Computed values

Calculations on the point defect H_i (q = 0) in triclinic As1 P1 Rh1 [P1] (36-atom supercell, elemental reference states) with HSE06 (remark: doubtful: it includes the strain energy of another functional's geometry) yield a ΔEf of 1.16 eV.

Calculations on the point defect Cu_Ga (q = 0) (5-fold site) in tetragonal Cu4 Ga3 La2 Sn1 [P-4m2] (30-atom supercell, elemental reference states) with r2SCAN+SOC (remark: doubtful: it includes the strain energy of another functional's geometry) yield a ΔEf of 1.30 eV.

Calculations on the point defect V_F (q = 0) in trigonal sodium hexafluorostannate [P-31m] (27-atom supercell, elemental reference states) with SevenNet-0 (machine-learned potential) yield a ΔEf of 4.11 eV.

Calculations on the point defect Ti_Pd (q = 0) in cubic Pb1 Pd1 Ti1 [F-43m] (24-atom supercell, elemental reference states) with LAK (remark: doubtful: it includes the strain energy of another functional's geometry) yield a ΔEf of 2.53 eV.

Calculations on the point defect V_Pt (q = 0) in tetragonal Mn1 Pd2 Pt1 [P4/mmm] (32-atom supercell, elemental reference states) with SevenNet-l3i5 (machine-learned potential) yield a ΔEf of 1.60 eV.

Calculations on the point defect V_Al (q = 0) (site 2 of 2) in tetragonal Al3 Ga1 N4 [P-4m2] (32-atom supercell, elemental reference states) with LDA (remark: doubtful: it includes the strain energy of another functional's geometry) yield a ΔEf of 8.83 eV.

With LDA, we obtain for the point defect In_Bi (q = 0) in monoclinic Bi2 In1 Ti5 [C2/c] (32-atom supercell, elemental reference states) (remark: doubtful: it includes the strain energy of another functional's geometry) a ΔEf of 0.31 eV.

With r2SCAN+D3(BJ), we obtain for the point defect Li_i (q = 0) in tetragonal Ge1 O8 Zr3 [I-42m] (24-atom supercell, elemental reference states) a ΔEf of 1.55 eV.